When a full inhibitor layer of CF3COOH (bound by CF3COOH → C2OF3* + O* + ½ H2) on pristine W(110) (1.48 nm² cell, 3.4 molecules per nm²) is calculated with RPBE//r2SCAN+rVV10 (remark: r2SCAN+rVV10 missed its lab check on layers' densities and losses; the first product reacted further), the mean reaction energy per molecule is -2.24 eV and the reaction energy of putting back the most weakly held molecule is -1.54 eV.

We ran optB88-vdW//r2SCAN+rVV10 on a full inhibitor layer of iodoethane (bound by EtI + H* → C2H5* + HI) on amorphous Al2O3 with 7.2 OH per nm² (1.11 nm² cell, 4.5 molecules per nm²) (remark: r2SCAN+rVV10 missed its lab check on layers' densities and losses; one patch of a glass that a learned potential made; the full layer is unfavourable at 200 °C and 100 Pa; the slab has a lower form) and found that its mean reaction energy per molecule is 0.26 eV and its reaction energy of putting back the most weakly held molecule is 0.29 eV.

When a full inhibitor layer of 3-hexyne (bound by hexyne → C6H9* + ½ H2) on clean (100) surface of TiN (1.78 nm² cell, 2.8 molecules per nm²) is calculated with RPBE//r2SCAN+rVV10 (remark: r2SCAN+rVV10 missed its lab check on layers' densities and losses; its electronic state is in doubt), the mean reaction energy per molecule is 0.82 eV and the reaction energy of putting back the most weakly held molecule is 1.53 eV.